First-principles data

Calculations on substitutional Al on the Sn site (site 4 of 7) in MgSn₇O₈ in I4mm, No. 107 (1 out of 14) with r2SCAN+D3(BJ)+SOC (remark: doubtful) yield a substitution energy of -1.32 eV.
Calculations on the (1 0 1) AuAl surface in P4/nmm, No. 129 (8.8 Å slab) with LDA (VWN) (remark: doubtful: it includes the strain energy of another functional's geometry) yield a specific surface energy of 1.35 J/m².
With rVV10, we obtain for a sheet of VSn2PtS8 in Cm (1 layer) (remark: doubtful) an electron affinity (EA) of 5.64 eV.
With LDA, we obtain for Ca6SiGeO2 in Fm-3m (remark: doubtful: it includes the strain energy of another functional's geometry) a mixing enthalpy with respect to Pm-3m Ca₃GeO and Pm-3m Ca₃SiO of 0.039 meV atom⁻¹.
With r2SCAN, we obtain for a neutral N interstitial in V5Mo4 in I4/mmm (27-atom cell, Mo-rich) an energy of formation of -2.34 eV.
Calculations on Nb5CrCN5 in Pm with r2SCAN+rVV10 (remark: not the ground state) yield an average DOS within approximately ±0.4 eV of the Fermi level of 0.369 states/eV per atom, a near-EF spin polarization of 6.35 % and a largest atomic spin magnetic moment of 2.730 μ_B.
Calculations on the (110) surface of Y3ScIn4 in P4/mmm (12.9 Å film) with rMS-RPBEl (remark: doubtful: it includes the strain energy of another functional's geometry) yield a specific surface energy of 0.89 J/m².
With r2SCAN, we obtain for Cl substituting for Te (site 2 of 3) in HgZn5Se3Te3 in Cm (1 in 9) a theoretical maximum gap around the Fermi energy of 0.937 eV and a theoretical E_LUMO − E_HOMO of 0.000 eV.